Calculated properties

At the GGA-PBEsol level, the RhCo(100) surface (space group C2/m) (12.5 Å slab) shows a vacuum work function of 5.18 eV.
At the GGA-PBEsol level, an isolated sheet of 1T-TiSe$_2$ (space group P$\bar{3}$m1) (1-layer) shows a vacuum work function of 5.34 eV.
According to AM05, the (100) surface of HfTiSi2 (space group Pmn21) (5.6 Å film) has a vacuum work function of 3.98 eV.
At the GGA-PBEsol level, the NiFe(10$\bar{1}$0) surface (space group R$\bar{3}$m) (5.0 Å slab) shows a vacuum work function of 4.66 eV.